* AlBiO<sub>3</sub> in Pcca: r²SCAN ρ 7.06 g/cm^3, E<sub>hull</sub> (compound itself excluded from the hull) 46 meV per atom, cohesive energy 5.13 eV per atom [measured: AlBiO3 (perovskite, R3c): density 8.201 g/cm³ (from unit-cell volume)]
* In2SiSe5 in Cmc21: r2SCAN+rVV10 ρ 4.90 g/cm^3, E<sub>hull</sub> (compound itself excluded from the hull) 23 meV per atom, cohesive energy 3.54 eV per atom
* AuF<sub>7</sub>SnSr in Pmmm: r²SCAN ρ 4.41 g/cm^3, E<sub>hull</sub> (compound itself excluded from the hull) 116 meV per atom, cohesive energy 4.17 eV per atom
* BaSi<sub>2</sub>Y<sub>3</sub> in Pbcm: r²SCAN ρ 4.22 g/cm^3, E<sub>hull</sub> (compound itself excluded from the hull) 51 meV per atom, cohesive energy 4.58 eV per atom, electronic density of states at the Fermi level N(E<sub>F</sub>) 0.50 per eV per atom
* MgSbTe in Pm: r2SCAN+rVV10 ρ 4.65 g/cm^3, E<sub>hull</sub> (compound itself excluded from the hull) 22 meV per atom, cohesive energy 3.04 eV per atom, electronic density of states at the Fermi level N(E<sub>F</sub>) 0.03 per eV per atom
* Pt3HgCd2 in Cmmm: r²SCAN ρ 16.26 g/cm^3, E<sub>hull</sub> (compound itself excluded from the hull) 28 meV per atom, cohesive energy 3.56 eV per atom, electronic density of states at the Fermi level N(E<sub>F</sub>) 0.26 per eV per atom
* Sc<sub>2</sub>Se<sub>5</sub>Si in P-1: r2SCAN+rVV10 ρ 3.80 g/cm^3, E<sub>hull</sub> (compound itself excluded from the hull) 111 meV per atom, cohesive energy 4.66 eV per atom
* Bi<sub>5</sub>Ta<sub>3</sub> in Cccm: r2SCAN+rVV10 ρ 11.53 g/cm^3, E<sub>hull</sub> (compound itself excluded from the hull) 22 meV per atom, cohesive energy 4.70 eV per atom, electronic density of states at the Fermi level N(E<sub>F</sub>) 0.48 per eV per atom
* FePdW<sub>2</sub> in P4/mmm: r²SCAN ρ 15.41 g/cm^3, E<sub>hull</sub> (compound itself excluded from the hull) 238 meV per atom, cohesive energy 6.00 eV per atom, electronic density of states at the Fermi level N(E<sub>F</sub>) 0.69 per eV per atom
* IrO<sub>6</sub>V<sub>2</sub> in P4<sub>2</sub>/mnm: r²SCAN ρ 7.18 g/cm^3, E<sub>hull</sub> (compound itself excluded from the hull) 31 meV per atom, cohesive energy 5.78 eV per atom, electronic density of states at the Fermi level N(E<sub>F</sub>) 0.11 per eV per atom
* CuCoB2O5 in P21/c: r2SCAN+U ρ 4.14 g/cm^3, E<sub>hull</sub> (compound itself excluded from the hull) 71 meV per atom
* Nb<sub>2</sub>S<sub>2</sub>Se in C222<sub>1</sub>: r2SCAN+rVV10 ρ 5.71 g/cm^3, E<sub>hull</sub> (compound itself excluded from the hull) 5 meV per atom, cohesive energy 5.73 eV per atom
* Mo<sub>2</sub>O<sub>7</sub>W in P-1: r2SCAN+rVV10 ρ 7.19 g/cm^3, E<sub>hull</sub> (compound itself excluded from the hull) 19 meV per atom, cohesive energy 6.24 eV per atom, electronic density of states at the Fermi level N(E<sub>F</sub>) 0.15 per eV per atom
* As<sub>4</sub>Ba<sub>2</sub>Fe<sub>3</sub>Ir in C222: GGA-PBEsol ρ 8.01 g/cm^3, E<sub>hull</sub> (compound itself excluded from the hull) -8 meV per atom, electronic density of states at the Fermi level N(E<sub>F</sub>) 0.45 per eV per atom
* N<sub>2</sub>Nb<sub>5</sub> in P-1: r²SCAN ρ 8.19 g/cm^3, E<sub>hull</sub> (compound itself excluded from the hull) 23 meV per atom, cohesive energy 6.84 eV per atom, electronic density of states at the Fermi level N(E<sub>F</sub>) 0.46 per eV per atom
* B<sub>3</sub>Ni<sub>5</sub> in C2/m: r²SCAN ρ 7.92 g/cm^3, cohesive energy 5.50 eV per atom, electronic density of states at the Fermi level N(E<sub>F</sub>) 0.352 per eV per atom
* Nd<sub>2</sub>Pd<sub>3</sub>Sb<sub>4</sub> in P2<sub>1</sub>/m: r2SCAN+rVV10 ρ 8.73 g/cm^3, E<sub>hull</sub> (compound itself excluded from the hull) 24 meV per atom, electronic density of states at the Fermi level N(E<sub>F</sub>) 0.43 per eV per atom
* cobalt(III) fluoride in C2/c: r2SCAN+U ρ 4.01 g/cm^3 [measured: CoF3 (hexagonal, R-3c): density 3.88 g/cm³]
* BiIn<sub>3</sub>Te<sub>6</sub> in P2<sub>1</sub>/m: r2SCAN+rVV10 ρ 6.20 g/cm^3, E<sub>hull</sub> (compound itself excluded from the hull) 16 meV per atom, cohesive energy 2.92 eV per atom
* wurtzite mercuric telluride in P6<sub>3</sub>mc: r2SCAN+rVV10 ρ 7.84 g/cm^3, cohesive energy 1.78 eV per atom, electronic density of states at the Fermi level N(E<sub>F</sub>) 0.004 per eV per atom [measured: HgTe (F-43m): density 8.079 g/cm³ (single crystal, 290 K), cohesive energy 295 kJ/mol (heats of formation)]
* CoNi<sub>8</sub>Si<sub>2</sub> in Immm: r²SCAN ρ 8.13 g/cm^3, E<sub>hull</sub> (compound itself excluded from the hull) 69 meV per atom, cohesive energy 4.92 eV per atom, electronic density of states at the Fermi level N(E<sub>F</sub>) 0.73 per eV per atom
* AlGaO<sub>5</sub>Pt in P2/c: r²SCAN ρ 7.73 g/cm^3, E<sub>hull</sub> (compound itself excluded from the hull) 27 meV per atom, cohesive energy 5.18 eV per atom
* Li3Al2H4 in R-3m, no spin: r2SCAN+rVV10 ρ 1.51 g/cm^3, cohesive energy 2.68 eV per atom, electronic density of states at the Fermi level N(E<sub>F</sub>) 0.074 per eV per atom
* Gd2MoO5 in P21/c: r²SCAN ρ 7.07 g/cm^3, E<sub>hull</sub> (compound itself excluded from the hull) 149 meV per atom, cohesive energy 6.52 eV per atom
* O<sub>6</sub>RuV<sub>2</sub> in Pc: r2SCAN+U ρ 5.49 g/cm^3, E<sub>hull</sub> (compound itself excluded from the hull) 18 meV per atom
* beryllium tungstate in F-43m: r²SCAN ρ 3.58 g/cm^3, cohesive energy 6.34 eV per atom
* Cu2V2O7 in P-1: r2SCAN+U ρ 4.22 g/cm^3, E<sub>hull</sub> (compound itself excluded from the hull) 6 meV per atom [measured: Cu2V2O7 (β (ziesite), C2/c): density 3.869 g/cm³ (calculated from X-ray cell)]
* Co2Ni3B2 in C2/c: r²SCAN ρ 8.17 g/cm^3, cohesive energy 5.28 eV per atom, electronic density of states at the Fermi level N(E<sub>F</sub>) 0.541 per eV per atom
* copper metasilicate in Pnma: r2SCAN+U ρ 4.49 g/cm^3, E<sub>hull</sub> (compound itself excluded from the hull) 89 meV per atom
* C<sub>3</sub>Nb<sub>2</sub>Ta in P6<sub>3</sub>/mmc: r²SCAN ρ 9.95 g/cm^3, E<sub>hull</sub> (compound itself excluded from the hull) 11 meV per atom, cohesive energy 7.94 eV per atom, electronic density of states at the Fermi level N(E<sub>F</sub>) 0.25 per eV per atom
* BiCrNd<sub>3</sub>Tb<sub>3</sub>Te in P-6: r²SCAN ρ 7.89 g/cm^3, electronic density of states at the Fermi level N(E<sub>F</sub>) 0.36 per eV per atom
* Au<sub>2</sub>MoPd<sub>2</sub>Te<sub>5</sub> in P-1: r2SCAN+rVV10 ρ 9.44 g/cm^3, E<sub>hull</sub> (compound itself excluded from the hull) 47 meV per atom, cohesive energy 3.73 eV per atom, electronic density of states at the Fermi level N(E<sub>F</sub>) 0.30 per eV per atom